crystal	case	method	remark	result
SiH3SiH2 adsorbed on CsCl-type RuSi(110), Ru/Si termination, Cl precoverage 7.2 nm⁻²	A = 0.97 nm²	optB88-vdW//rev-vdW-DF2	the same calculation in rev-vdW-DF2 missed its lab check on clean surfaces; the surface itself rearranges; an adsorbate has partly split; a bond is so stretched that an adsorbate may be little more than its pieces; an adsorbed state may be short-lived; the clean surface was searched harder than the layer	change in adsorption energy from the clean surface (positive if weaker) 1.05 eV
amorphous InGaZnO4 surface with OH at an areal density of 6.9 nm⁻²	N atom (in C12H33HfN4; bonded to H, 2 C and Hf) of reacted Hf(NEtMe)4 (turned into C12H33HfN4 (with H from the slab, on Ga and O)), adsorption density 0.43 nm⁻²	PBEsol ΔSCF on r2SCAN+rVV10 geometries	its lab check passed, but had no case like this; one small patch, and a learned potential made the glass; the surface is metastable, as it has a lower form; other products may be lower	core-level N 1s binding energy (from the vacuum level of the adsorbate-free surface, calibrated to one measured line) 404.44 eV